Simulation summary

| Formula | Symmetry | Functional | Result |
|---|---|---|---|
| Sr3LaCd4 intermetallic | P4/mmm, tetragonal | r²SCAN | site-resolved magnetic moment (La) 0.15 μ_B |
| LiSrEuTeO6 | Pc, monoclinic | r²SCAN | site-resolved magnetic moment (Eu) 6.01 μ_B |
| copper cadmium manganese sulfide Cu2CdMnS4 | I-42m, tetragonal | r²SCAN | site-resolved magnetic moment (Cu) -0.26 μ_B; site-resolved magnetic moment (Mn) 3.60 μ_B; site-resolved magnetic moment (S) -0.11 μ_B |
| Ti2Co3Ni | R-3m | r²SCAN | site-resolved magnetic moment (Ti) -0.67 μ_B; site-resolved magnetic moment (Co) 1.60 μ_B; site-resolved magnetic moment (Ni) 0.07 μ_B |
| Y2MnGa10 | I4/mmm | r²SCAN | site-resolved magnetic moment (Y) -0.07 μ_B; site-resolved magnetic moment (Mn) 2.89 μ_B |
| Mn3CrO6 | R-3 | r2SCAN+U | site-resolved magnetic moment (Mn) 3.44 μ_B |
| silver copper plutonium chloride AgCu2PuCl8 | P-1, triclinic | r2SCAN+rVV10 | site-resolved magnetic moment (Ag) -0.06 μ_B; site-resolved magnetic moment (Cu) -0.35 μ_B; site-resolved magnetic moment (Pu) 3.94 μ_B |
| LiCa2NpSe4 | P2/m | r2SCAN+rVV10 | site-resolved magnetic moment (Np) 3.71 μ_B |
| TiMn2Rh3 intermetallic | Cmmm, orthorhombic | r²SCAN | site-resolved magnetic moment (Ti) -0.14 μ_B |
| Co4GaS8 | F-43m | r²SCAN | site-resolved magnetic moment (Co) 0.12 μ_B |
| BaCaMg2Ni intermetallic | P4/mmm, tetragonal | r²SCAN | site-resolved magnetic moment (Ba) 0.17 μ_B; site-resolved magnetic moment (Ni) 0.18 μ_B |
| Ta6VOs | I4/mmm | r²SCAN | site-resolved magnetic moment (V) 0.99 μ_B |
| europium americium tantalum oxide Eu2AmTaO6 | P21/c, monoclinic | r²SCAN | site-resolved magnetic moment (Eu) 6.57 μ_B; site-resolved magnetic moment (Am) 5.64 μ_B; site-resolved magnetic moment (Ta) 0.04 μ_B |
| CrFe14Co | Cmmm | r²SCAN | site-resolved magnetic moment (Cr) -2.71 μ_B; site-resolved magnetic moment (Co) 1.89 μ_B |
| Pd13Cu2 | P-1 | r²SCAN | site-resolved magnetic moment (Cu) 0.05 μ_B |
| FeCo4Al intermetallic | C2/m, monoclinic | r²SCAN | site-resolved magnetic moment (Fe) 2.99 μ_B; site-resolved magnetic moment (Al) -0.08 μ_B |
| V2RhPt5 intermetallic | Amm2, orthorhombic | r²SCAN | site-resolved magnetic moment (Rh) -0.40 μ_B |
| Ni3Ir intermetallic | Pnma, orthorhombic | r²SCAN | site-resolved magnetic moment (Ir) 0.43 μ_B |
| Ti6PtSn intermetallic | Pm-3, cubic | r²SCAN | site-resolved magnetic moment (Ti) 0.05 μ_B |
| thallium magnesium ruthenium oxide TlMgRu2O8 | C2/m, monoclinic | r²SCAN | site-resolved magnetic moment (Ru) 0.59 μ_B |
| lanthanum plutonium sulfide La2PuS5 | Pnma, orthorhombic | r²SCAN | site-resolved magnetic moment (Pu) 4.01 μ_B |
| Na4PuO4(OH)3·2H2O | P-1, triclinic | r2SCAN+U | site-resolved magnetic moment (Pu) 1.01 μ_B |
| ordered V2Sn0.5Ge0.5N | P-6m2, hexagonal | r²SCAN | site-resolved magnetic moment (Sn) -0.05 μ_B; site-resolved magnetic moment (Ge) 0.06 μ_B |
| C20H22Cl2CuN2O2 | P-1, triclinic | r2SCAN+rVV10 | site-resolved magnetic moment (N) 0.05 μ_B; site-resolved magnetic moment (Cu) 0.62 μ_B; site-resolved magnetic moment (O) 0.07 μ_B |
| TiRh2Au intermetallic | P4/mmm, tetragonal | r²SCAN | site-resolved magnetic moment (Ti) -0.10 μ_B; site-resolved magnetic moment (Rh) 0.27 μ_B; site-resolved magnetic moment (Au) 0.07 μ_B |
| C10H10CoN12O2 | P21/c, monoclinic | r2SCAN+rVV10 | site-resolved magnetic moment (Co) 2.59 μ_B |
| CsNiOs2O8 | P-1 | r2SCAN+U | site-resolved magnetic moment (Ni) -1.58 μ_B; site-resolved magnetic moment (Os) 0.46 μ_B |
| VFeB | Cmcm | r²SCAN | site-resolved magnetic moment (V) -0.40 μ_B; site-resolved magnetic moment (Fe) 2.56 μ_B |
| lanthanum ruthenium silicide La4RuSi | C2/c, monoclinic | r²SCAN | site-resolved magnetic moment (Ru) 0.03 μ_B |
| BaPtAsO6 | P312, trigonal | r²SCAN | site-resolved magnetic moment (Pt) 0.29 μ_B |
| cobalt manganese oxide CoMnO3 | C2/m, monoclinic | r2SCAN+U | site-resolved magnetic moment (Co) 2.50 μ_B; site-resolved magnetic moment (Mn) -2.51 μ_B |
| strontium europium rhenium oxide Sr2EuReO6 | P21/c, monoclinic | r²SCAN | site-resolved magnetic moment (Eu) 6.30 μ_B; site-resolved magnetic moment (Re) 0.71 μ_B |